a free-standing (-111) film of 5 cation layers cut from monoclinic (P21/c) ZrO2, with 3 H2O taken up on each face per 44 Å² cell by r2SCAN+rVV10 (remark: the same calculation in HSE06 missed its lab check; sensitive to the arrangement of H; the k-mesh can miss a band edge) => ionisation energy (from the bulk band edge, mean of both faces) 6.21 eV
free-standing (101) slab of tetragonal (P42/nmc) HfO2 with 5 cation layers, indexed on a 3.6 × 3.6 × 5.2 Å cell, with 1 NH3 taken up on each face per 45 Å² cell by one-shot HSE06 on r2SCAN+rVV10 orbitals and geometries (remark: this method missed its lab check; it may have no barrier to the lower form; sensitive to the arrangement of H; only metastable; the k-mesh can miss a band edge) => ionisation energy (from the bulk band edge, mean of both faces) 7.00 eV
a free-standing (110) film of 6 cation layers cut from tetragonal (P42/nmc) Hf0.5Zr0.5O2, indexed on a 3.6 × 3.6 × 5.2 Å cell, Hf and Zr in alternate planes, with 1 H2O taken up on each face per 26 Å² cell by HSE06 on r2SCAN+rVV10 geometries (remark: this method missed its lab check; it may have no barrier to the lower form; sensitive to the arrangement of H; only metastable; the k-mesh can miss a band edge) => ionisation energy (from the bulk band edge, mean of both faces) 7.91 eV